DFT results

Formula	Symmetry	System	Theory	Remark	Result
InN	P6$_{3}$mc	Si solute atom at an N lattice site near the I2 SF on (0001), q = -1	PBEsol on r2SCAN geometries	not checked against measurements	segregation energy (on the site nearest the fault plane, negative if bound, from the side of the polar fault on which the guest's energy is lower) -0.065 eV
Rh	Fm-3m	Ta on Rh's site at the coherent twin boundary on (111)	RPBE on r2SCAN geometries	not checked against measurements	segregation energy (on the site nearest the fault plane, negative if bound) -0.041 eV; segregation energy (on the lowest site near the fault, negative if bound) -0.105 eV
GaN	F-43m	substitutional Sc on the Ga site at the (111) intrinsic stacking fault, q = 0	r2SCAN meta-GGA	not checked against measurements	segregation energy (on the site nearest the fault plane, negative if bound) -0.096 eV; change in the fault energy per 1% of sites (estimated for a dilute random solution) -4.0 mJ/m²
Cu	Fm-3m	gold on the copper sublattice at the γ$_{us}$ configuration for (110) slip by 1/2[1-10]	r2SCAN meta-GGA	not checked against measurements	segregation energy (on the site nearest the fault plane, negative if bound) -0.010 eV; segregation energy (on the lowest site near the fault, negative if bound) -0.032 eV
Mo	Im-3m	titanium on the molybdenum sublattice at the γ$_{us}$ configuration for (110) slip by 1/2[1-11]	r2SCAN meta-GGA	not checked against measurements	segregation energy (on the site nearest the fault plane, negative if bound) 0.021 eV; segregation energy (on the lowest site near the fault, negative if bound) 0.019 eV; change in the fault energy per 1% of sites (estimated for a dilute random solution) 6.7 mJ/m²
Si	Fd-3m	H in an interstitial site at the coherent twin boundary with (111) twin plane, q = +1	r2SCAN (VASP)	not checked against measurements	segregation energy (on the lowest site in the fault, negative if bound) -0.057 eV
B in place of one Ti atom in the top plane of the Si/Ti-terminated C54-TiSi2(131) surface	-	axes a < b < c, B relaxes off the site	BEEF-vdW on rescaled rev-vdW-DF2 geometries	the same calculation in rev-vdW-DF2 missed its lab check on pure metals; metastable, as the impurity lies lower away from the site; reference state: metastable, as the impurity lies lower away from the site	segregation energy (from the like site 4.6 Å deep, negative if this site is favored) -2.16 eV
SiC	P6$_{3}$mc	Tl_Si at a single Shockley stacking fault (1SSF) of type (4,2) on (0001), 6H stacking, Zhdanov indices ordered towards the Si face, total charge -1 e	HSE06 on r2SCAN geometries	not checked against measurements	segregation energy (on the site nearest the fault plane, negative if bound, from the side of the polar fault on which the guest's energy is lower) 0.012 eV; segregation energy (on the lowest site near the fault, negative if bound, from the side of the polar fault on which the guest's energy is lower) -0.046 eV
Ag	Fm-3m	Mo solute atom at an Ag lattice site, coherent TB on (111),	PBEsol on r2SCAN geometries	not checked against measurements; this method finds another magnetic state	segregation energy (on the site nearest the fault plane, negative if bound) 0.053 eV; segregation energy (on the lowest site near the fault, negative if bound) 0.018 eV
Nb	Im-3m	B in an interstitial site at the coherent twin boundary with (112) twin plane, after shear displacement parallel to the boundary plane, starting from the ideal structure	RPBE on r2SCAN geometries	not checked against measurements; may be too low, as whole planes slid; may not be converged with the cell's size	segregation energy (on the lowest site in the fault, negative if bound) -0.232 eV
Pt	Fm-3m	La on Pt's site at the intrinsic stacking fault on (111)	RPBE on r2SCAN geometries	not checked against measurements	segregation energy (on the site nearest the fault plane, negative if bound) -0.437 eV
AlAs	F-43m	substitutional Ga on the Al sublattice at an anti-phase boundary on (110), after a lateral shift from the ideal structure, charge state 0	PBEsol on r2SCAN geometries	not checked against measurements	segregation energy (on the site nearest the fault plane, negative if bound) -0.336 eV
GaAs	F-43m	Sn on Ga's site at the antiphase boundary on (110), after sliding sideways from the ideal structure, charge +1	HSE06 on r2SCAN geometries	not checked against measurements	segregation energy (on the site nearest the fault plane, negative if bound) -0.277 eV
Ir	Fm-3m	Al on Ir's site at the coherent twin boundary on (111)	RPBE on r2SCAN geometries	not checked against measurements; the reference site may not be converged	segregation energy (on the site nearest the fault plane, negative if bound) -0.122 eV; segregation energy (on the lowest site near the fault, negative if bound) -0.109 eV
InP	F-43m	substitutional As on the P site at the (111) intrinsic stacking fault, q = 0	PBEsol on rescaled r2SCAN geometries (VASP)	not checked against measurements	segregation energy (on the site nearest the fault plane, negative if bound) 0.000 eV; segregation energy (on the lowest site near the fault, negative if bound) 0.000 eV
single Ti-for-Si substitution 0.6 Å beneath the terminating Ni layer of δ-Ni$_{2}$Si(100)	-	b < a < c setting	BEEF-vdW on rescaled rev-vdW-DF2 geometries	the same calculation in rev-vdW-DF2 missed its lab check on pure metals	segregation energy (from the like site 3.5 Å deep, negative if this site is favored) 0.19 eV